Computed values

Mn3Pb [Pm-3m] by DFT (LDA) (remark: not the ground state) → calculated energy gap 0.00 eV
ZnAl2HfN4 [Pm] by DFT-PBEsol → calculated minimum direct band gap 2.443 eV
Ti5Fe4Rh [#123] by PBEsol+DMFT → highest long-lived on-site d-electron moment in the paramagnetic (PM) phase 0.372 Bohr magnetons, largest instantaneous d-electron local moment 1.725 Bohr magnetons, m*/m_band 1.416
NdCuCoP2 [#119] by PBEsol+DMFT → highest long-lived on-site d-electron moment in the paramagnetic (PM) phase 0.183 Bohr magnetons, largest instantaneous d-electron local moment 1.359 Bohr magnetons, m*/m_band 1.243
In2Al5P3As4 [#160], at 3 GPa by SCAN → calculated energy gap 0.98 eV
AuRhO2 [#194] by LAK → calculated minimum direct band gap 1.597 eV
Nb3Mo3PbGe [#146], +2% [0001] uniaxial strain by DFT (r2SCAN) → cell length a 7.223 Å, c 9.101 Å, density 10.25 g/cc, average nearest-neighbor distance ⟨dNN⟩ 2.594 Å, shortest center-to-vertex distance in the Ge coordination polyhedron 2.841 Å, d_max from Ge to its first coordination shell 2.891 Å
Ag2HgPbS2Te2 [C2] by PET-MAD-S 1.6 (machine-learned potential) (remark: without LO-TO splitting) → highest-frequency Γ mode without LO–TO splitting 262 cm-1